Crystal, Symmetry, Theory, Result, measured
Hf2VTiN4, Cmmm, PBE, magnetization M 0.13 Bohr magnetons per atom, -
GaSb, Pa-3, PBEsol, D_calc 6.118 g/cm^3; nearest-neighbor distance averaged over all atoms 2.642 Å; lattice parameter along the a axis 7.464 Å; Sb-site bond length averaged over the 4 nearest neighbours 2.676 Å, GaSb (F-43m): density = 5.61 g/cm³ (300 K)